First-principles data

When Cd$_{2}$AuAg (space group Fm$\bar{3}$m) (r2SCAN structure) is calculated with PBEsol + Boltzmann transport with a constant mean free path (remark: not checked against measurements; the lattice has imaginary phonons at 295 K in one or more functionals), the transverse orbital magnetoresistance Δρ/ρ (averaged over three axes, with field times mean free path at 100 T nm) is 0.63 %, the transverse orbital magnetoresistance Δρ/ρ (averaged over three axes, with field times mean free path at 1000 T nm) is 22 %, the longitudinal orbital magnetoresistance Δρ/ρ (averaged over three axes, with field times mean free path at 100 T nm) is 0.38 % and the longitudinal orbital magnetoresistance Δρ/ρ (averaged over three axes, with field times mean free path at 1000 T nm) is 13 %.

We ran harmonic transition-state theory on r2SCAN+rVV10//rev-vdW-DF2 on the reaction cyclo[CH(O)CHCHCHCH]* → CHCHCHCH(CH)O* on Mo(111) (remark: the same calculation in rev-vdW-DF2 missed its lab check on barriers) and found that its log10 of the forward rate constant in s⁻¹ (200 °C) is 4.2, its log10 of the forward rate constant in s⁻¹ (300 °C) is 5.8, its log10 of the forward rate constant in s⁻¹ (400 °C) is 6.9 and its log10 of the backward rate constant in s⁻¹ (300 °C) is 2.7.

We ran r2SCAN on an In atom (bonded to 6 O; 2.74 Å from the defect) at an O vacancy holding two H (charge +2; as one H on metal and a hydroxyl; the missing O was bonded to 1 In and 2 Ga; nearest metals In at 1.8 Å, Ga at 1.8 Å, Ga at 2.7 Å, Ga at 2.9 Å and Ga at 3.5 Å) in a-InGaO (In:Ga = 3:1) (remark: not checked against measurements; a learned potential made the glass; without the cell's charged background, about 0.2 eV higher per unit of positive charge; with the core hole its sign may differ) and found that its initial-state In 1s binding-energy shift (relative to its element's mean in the defect-free film) is 0.45 eV and its initial-state In 1s binding-energy shift (relative to the same atom without the defect) is 0.37 eV.

When the reaction HiPr-amd* → iPr-amd* + H* on Co/Si-terminated CoSi2(110) (HiPr-amd: N,N'-diisopropylacetamidine, iPr-amd: N,N'-diisopropylacetamidinate) is calculated with optB88-vdW//rev-vdW-DF2 (remark: not checked against measurements), the reaction energy (each species adsorbed separately) is -0.15 eV.

We ran PBEsol on rescaled r2SCAN geometries on an unsupported 0.69-nm-thick nanosheet with (111) faces, made of aluminium (Al) (space group Fm$\bar{3}$m) (3 atomic layers, with 7.3 O atoms/nm² adsorbed in an ordered layer on the top face) and found that its density of states at the Fermi level (per atom of the conductor) is 0.389 states/(eV atom).

We ran ωB97M-V/SMD//B3LYP-D4 with no outer waters and a literature proton hydration energy on the aqueous half-reaction [Co(NO3)(H2O)5]²⁺ + e⁻ ⇌ [Co(NO3)(H2O)5]⁺ (ligand, in any protonation state: nitrate) (remark: this method missed its lab check; the method's mean absolute error on like measurements is 0.49 V) and found that its standard reduction potential vs SHE is 2.69 V.

When an O atom (bonded to 2 Ga and 1 Zn; 2.61 Å from the defect) at interstitial H (charge -1; as H on metal; nearest metals Zn at 1.6 Å, Ga at 2.6 Å, Zn at 2.6 Å, Zn at 3.0 Å and Ga at 3.1 Å) in a-GaZnO (Ga:Zn = 1:1) is calculated with LAK on r2SCAN geometries (remark: such values missed their lab check; a learned potential made the glass; usually not the lowest form at this charge), the quadrupole coupling C_Q of ¹⁷O is -4.91 MHz.

When TiN (space group Fm-3m) (in tension along [210], other stresses relaxed) is calculated with r2SCAN (remark: not checked against measurements; in r2SCAN an instability sets in before the peak), the engineering tensile strain at the peak stress is 15 %.